Simulation summary

With DFT (r2SCAN), we obtain for topaz-type Al2F2GeO4 an electronic permittivity of 2.75, an ionic permittivity of 4.10, a refractive index of 1.66, a birefringence of 0.003, a reflectance below the gap of 0.061 and an electronic polarisability of 8.02 Å³ per formula unit.
Calculations on h-lithium manganese borate with r2SCAN+U and HSE06 yield an electronic permittivity of 2.96, an ionic permittivity of 4.18, a refractive index of 1.72, a birefringence of 0.049, a reflectance below the gap of 0.070 and an electronic polarisability of 5.70 Å³ per formula unit.
Calculations on Ba2TaVO6 (I4/mmm) with r2SCAN+U and HSE06 yield an electronic permittivity of 4.75, an ionic permittivity of 24.0, a refractive index of 2.18, a birefringence of 0.048, a reflectance below the gap of 0.138 and an electronic polarisability of 17.6 Å³ per formula unit.
Calculations on Al3O14Si2Sr3Ta (P321) with DFT (r2SCAN) yield an electronic permittivity of 3.04, an ionic permittivity of 7.81, a refractive index of 1.74, a birefringence of 0.027, a reflectance below the gap of 0.073 and an electronic polarisability of 28.4 Å³ per formula unit.